We ran r²SCAN on an O atom (bonded to 1 In, 1 Ga and 2 Zn; 3.08 Å from the defect) at interstitial H (charge -1; as H on metal; nearest metals Zn at 1.7 Å, Zn at 1.8 Å, Ga at 3.0 Å, Ga at 3.0 Å and Zn at 3.2 Å) in a-InGaZnO₄ (remark: not checked against measurements; a learned potential made the glass; usually not the lowest form at this charge; without the cell's charged background, about 0.2 eV higher per unit of positive charge; with the core hole its sign may differ) and found that its ΔEB(O 1s, initial state) with respect to the pristine-film O average is 0.57 eV and its O 1s binding energy shift without final-state effects, relative to the same atom in the absence of the defect is -0.01 eV.

When P at an interstitial site in boron nitride (F4̄3m) (q = +3, without phonon-carrier scattering) is calculated with r2SCAN + T-matrix and Boltzmann transport (remark: this method missed its lab check on dopants that give free carriers; the defect's scattering is probably a little low), the lattice thermal conductivity κL (300 K, 1e17 defects/cm³) is 811 W/m·K, the phonon heat conductivity for 1 × 10¹⁸ defects per cubic centimetre at 300 K is 783 W/m·K, the lattice heat conductivity for 1 × 10¹⁹ defects per cubic centimeter at 300 K is 610 W/m·K, the κph (T = 300 K, N_def = 1 × 10²⁰ cm⁻³) is 289 W/m·K and the lattice thermal conductivity κL (300 K, 1e21 defects/cm³) is 104 W/m·K.